First-principles data

When Pd_Si in moly disilicide (#139) is calculated with RPBE (remark: not checked against measurements), the defect formation energy relative to the lowest-energy Pd site at the Mo-rich limit where a native defect becomes spontaneous is 0.00 eV, the defect formation energy relative to the lowest-energy Pd site at the Si-rich limit where a native defect becomes spontaneous is 4.61 eV and the formation energy relative to the most stable Pd site, at the midpoint of the chemical potential range is 0.59 eV. When a surface O atom (bonded to H and Al, and to Al of the adsorbate; donating 2 H bonds to O; 0.2 Å above the adsorbate-free surface's top heavy atom) beside the adsorbed product of the step O-H* + O-AlEt2* → (O)2AlEt* + C2H6 (earlier: AlEt3 monomer binds at O-H and loses Et as C2H6) on α-Al2O3 (0001) (hydroxylated, bridging OH: 15.3 nm⁻²) (adsorption density 0.73 nm⁻²) is calculated with r²SCAN+rVV10 (remark: the product may have lower forms), the O–H bond length is 0.98 Å, the O–Al bond length is 1.87 Å, the O–Al bond length to the adsorbate is 1.87 Å and the shortest H···acceptor distance for H-bonds donated to O is 2.06 Å. We ran ωB97X-D3(BJ) on the transition state of the gas-phase abstraction Ru(CH2CHCHCH2)(PhEt) + CH3 → Ru(cyclo[C(CH2CH2)CHCHCHCHCH])(CH2CHCHCH2) + CH4 (doublet path; PhEt: ethylbenzene) and found that its C···H separation in the bond undergoing cleavage is 1.33 Å, its Mayer bond order of the breaking C–H bond is 0.53, its length of the developing carbon–hydrogen bond is 1.37 Å and its C–H Mayer bond order (forming bond) is 0.54. We ran CCSD(T)//ωB97X-D3(BJ) on the gas-phase dissociative ionization e⁻ + Sn(NH2)4 → Sn(NH2)3 + NH2⁺ + 2 e⁻ (remark: not checked against measurements) and found that its thermodynamic energy threshold E_thr at 0 K is 14.33 eV. We ran harmonic transition-state theory on r²SCAN+rVV10//rev-vdW-DF2 on the reaction HCHO* → CH2* + O* on Si-terminated C49-TiSi2(021) (axes a < c < b) (remark: the same calculation in rev-vdW-DF2 missed its lab check on barriers) and found that its base-10 logarithm of the per-site reverse rate constant in s⁻¹ at 300 °C and unit coverages is -3.4 and its log10 of the probability of reaction per surface impingement from the gas at 300 °C is 0.0. We ran rev-vdW-DF2 on decomposition of adsorbed CCHCCHC to adsorbed CHCCHC and adsorbed atomic carbon on the Ru(10-11) surface (remark: this method missed its lab check) and found that its activation barrier relative to the adsorbed reactant is 0.48 eV. When an O atom (neighbours Zn at 1.90 Å (which has 4 O), Zn at 1.95 Å (3 O), Zn at 2.00 Å (4 O), Zn at 2.09 Å (5 O); 3.51 Å from the defect) at an O vacancy (charge +1; the missing O was bonded to 2 Ga and 1 Zn; nearest metals Ga at 2.3 Å, Zn at 2.7 Å, Ga at 3.2 Å, Ga at 3.3 Å and Zn at 3.5 Å) in InGaZnO4 in the amorphous phase is calculated with HSE06 on r²SCAN geometries (remark: not checked against measurements; a learned potential made the glass; this form is never the stable one in HSE06), the ¹⁷O isotropic hyperfine coupling constant is -40.0 MHz, the smallest-magnitude ¹⁷O A-tensor principal component is -28.0 MHz, the intermediate-magnitude principal value of the ¹⁷O hyperfine tensor is -28.4 MHz and the ¹⁷O hyperfine principal value (largest in magnitude) is -63.6 MHz. When the gas-phase reaction BF3(NMe3) → BF3 + NMe3 is calculated with PBE0-D3(BJ), the d(B-N) to the leaving ligand in the reactant is 1.667 Å, the total Wiberg-Mayer bond order to the dissociating ligand is 0.60, the relaxed force constant (1/compliance constant) of the scissile bond is 165 N/m, the sum of Bader atomic charges over the leaving ligand in the reactant is 0.12 e and the vertical bond dissociation energy, electronic energy only is 249 kJ/mol. When a Zn atom (neighbours O at 1.93, 2.02 and 2.06 Å; H at 1.64 Å; nearest metal Zn at 2.74 Å; 1.64 Å from the defect) at an O vacancy holding one H (charge +1; as H on metal; the missing O was bonded to 2 In and 2 Zn; nearest metals Zn at 1.7 Å, In at 2.5 Å, In at 2.7 Å, Zn at 2.8 Å and Ga at 3.1 Å) in amorphous In-Ga-Zn-O (In:Ga:Zn = 5:1:3) is calculated with LAK ΔSCF on r²SCAN geometries (remark: not checked against measurements; a learned potential made the glass; includes a lasting rearrangement of the glass; without the cell's charged background, about 0.2 eV higher per unit of positive charge), the Zn 2p core-level binding energy shift relative to the Zn average in the defect-free film is 0.36 eV. When the reaction Si-C + H2O → Si-OH + H-C of one molecule with one Si-C bond in hydrogenated amorphous SiC with 42 atomic percent hydrogen (simulated as Si40C44H60) (at one 1.91 Å bond picked for a low product, with the attacked Si bonded to 1 H and 3 C, and the leaving C to 1 H and 3 Si at angles of 101°, 103° and 131° to the bond) is calculated with r²SCAN+rVV10 (remark: barely checked against measurements; the glass is a bond-switching model; probably about 0.2 eV too low, to judge by coupled cluster on molecules), the transition-state energy relative to the gas-phase molecule and pristine glass is 1.21 eV and the E_act with respect to the molecule's most favorable state next to the bond is 1.42 eV. We ran transition-state theory on r²SCAN+rVV10 on the reaction AlMe2(OiPr) → C5H12AlO* + H* (by C-H scission, on the surface's metal atoms; AlMe2(OiPr) = isopropoxodimethylaluminium) on clean (100)-oriented TiN surface (at a gas pressure of 10 Pa, in a 1.16 nm² simulation cell) (remark: this method missed its lab check on sticking probabilities) and found that its Arrhenius activation energy for reaction from the adsorbed state (250 °C) is 1.81 eV, its log10(ν / s⁻¹) of the reaction out of the adsorbed state at 250 °C is 12.6, its log10 k_fwd (k_fwd in s⁻¹, adsorbed reactant) at 250 °C is -4.8, its decadic logarithm of the reverse reaction rate constant, k in s⁻¹, at 250 °C is 4.6 and its decadic logarithm of the reaction probability per incident molecule at 250 °C is 0.0. We ran r2SCAN on an O atom (bonded to 1 In, 1 Ga and 2 Zn; 2.93 Å from the defect) at an O vacancy holding one H (charge -1; as H on metal; the missing O was bonded to 2 In and 2 Zn; nearest metals Ga at 1.6 Å, In at 1.6 Å, Zn at 2.1 Å, Ga at 3.2 Å and Zn at 3.4 Å) in amorphous In-Ga-Zn-O (In:Ga:Zn = 3:1:1) (remark: not checked against measurements; a learned potential made the glass; it may ionize in a larger cell; metals trap two of the electrons, and in HSE06 such forms are almost never as stable as charge +1; without the cell's charged background, about 0.2 eV higher per unit of positive charge; with the core hole its sign may differ) and found that its O 1s XPS binding energy shift (initial-state approximation) referenced to the mean of all O sites in the defect-free film is -0.22 eV and its initial-state O 1s core-level binding energy shift relative to the same atom in the defect-free structure is -0.57 eV. When Ni(CH3CH(CH3)NC(CH2)NCH(CH3)CH3)* on Ni/Si-terminated NiSi(111) is calculated with r²SCAN+rVV10//rev-vdW-DF2 (remark: the same calculation in rev-vdW-DF2 missed its lab check), the formation energy referenced to solid Ni and gas-phase CH4, NH3 and H2 is 5.59 eV. When the reaction MoO2Cl2 → MoO2Cl* + Cl* at a full inhibitor layer of trimethylamine (bound by NMe3 → C3H8N* + ½ H2; 3.3 per nm²), less one molecule per cell, on clean (110) facet of Mo (supercell area of 1.54 nm²) is calculated with r²SCAN+rVV10 (remark: an unconfirmed saddle), the partial charge of the reacting Cl atom at the transition state from Bader analysis is -0.68 e. When the reaction MoBr5(g) → MoBr4(g) + Br(g) is calculated with CCSD(T)//ωB97X-D3(BJ) (remark: not checked against measurements; some of this molecule's thresholds have a large triples correction), the energy required to break the bond at T = 0 K is 1.26 eV. We ran r²SCAN on r²SCAN+rVV10 geometries on a surface O atom (bonded to Si, and to Hf of the adsorbate; 0.1 Å above the adsorbate-free surface's top heavy atom) beside the adsorbed product of the step O-Hf(MeCp)2(OMe)* → O-HfH(MeCp)2* + H2C=O (earlier: Hf(MeCp)2Me(OMe) binds at O-H and loses Me as CH4) on (101) surface of α-cristobalite SiO2 with a single-silanol density of 4.9 nm⁻² (adsorption density 0.61 nm⁻²) (remark: the product may have lower forms) and found that its ground-state partial charge on O from Bader analysis is -1.45 e and its O Bader charge (core-hole state, incl. hole charge) is -0.83 e.